* B$_{9}$MgN (space group R-3m, no. 166), (10-11) surface, terminated by 3 B, with B beneath, from the bulk band edges: DFT-r2SCAN EA 3.30 eV
* wurtzite CdSe (space group P6$_{3}$mc, no. 186), (11-20) surface, CdSe-terminated, with CdSe beneath, from the bulk band edges: r²SCAN+rVV10 EA 4.86 eV; vs measured: CdSe (P63mc): electron affinity = 4.95 eV (approximate value)
* nickelblödite (Na$_{2}$Ni(SO$_{4}$)$_{2}$·4H$_{2}$O), (010) surface, O-terminated, with O, S (out of SO), OH, O (out of SO), H, OH and Na beneath, from the bulk band edges: r²SCAN+U EA 4.45 eV
* O$_{6}$SbScTi (space group P-31c, no. 163), (0001) surface, terminated by half a plane of Sc, with 3 O beneath, from the bulk band edges: DFT-HSE06 EA 5.06 eV
* Ba7SrTi8O24 (space group I4mm), (100) surface, ending in Ba7SrO8 over Ti8O16, from the bulk band edges: DFT-r2SCAN EA 0.79 eV
* Cl$_{5}$PuRb$_{2}$ (space group Pnma, no. 62), (010) surface, Rb-terminated, with Cl beneath, from the bulk band edges: r²SCAN+rVV10 EA 3.49 eV
* alpha-cristobalite O$_{2}$Si, (001) surface, O-terminated, with Si beneath, from the bulk band edges: DFT-HSE06 EA 3.60 eV; vs measured: O2Si (amorphous): electron affinity = 0.9 eV (300 K, approximate)
* AlGaSe$_{3}$ (space group Cc, no. 9), (010) surface, terminated by half a plane of Ga$_{2}$Se$_{2}$, with AlSe$_{2}$ beneath, from the bulk band edges: DFT-HSE06 EA 4.16 eV
* YOF (space group P21/c), (111) surface, ending in F over O, from the bulk band edges: DFT-r2SCAN EA 1.00 eV
* Ca2RhNbO6 (space group P21/c), (001) surface, ending in 2 O over RhNb, from the bulk band edges: DFT-r2SCAN EA 3.89 eV
* Ti2Ru3As2 (space group R3m), (01-12) surface, ending in half a plane of Ru over 2 Ti, from the bulk band edges: DFT-r2SCAN EA 3.14 eV
* B$_{2}$Mg$_{3}$MnO$_{8}$ (space group C2/m, no. 12), (100) surface, O-terminated, with Mg, O and B beneath, from the bulk band edges: r²SCAN+U EA 5.10 eV
* sillenite-type Bi$_{12}$O$_{20}$Si, (310) surface, terminated by Bi (out of Bi$_{2}$O$_{3}$), with half a plane of O, 3 O, half a plane of O, O, BiO$_{3}$ (out of Bi$_{2}$O$_{3}$) and Bi$_{2}$O beneath, from the bulk band edges: DFT-HSE06 EA 2.14 eV
* ordered Hf$_{0.5}$Zr$_{0.5}$O$_{2}$ (space group I4$_{1}$md, no. 109), (100) surface, O-terminated, with HfZrO$_{2}$ beneath, from the bulk band edges: DFT-HSE06 EA 2.98 eV
* B$_{3}$LaMgO$_{7}$ (space group Cmme, no. 67), (010) surface, terminated by half a plane of LaO, with BO beneath, from the bulk band edges: DFT-r2SCAN EA 0.25 eV
* Nb$_{2}$PS$_{10}$ (space group P2$_{1}$2$_{1}$2, no. 18), (021) surface, P-terminated, with S, S and 8 S beneath, from the bulk band edges: r²SCAN+rVV10 EA 3.92 eV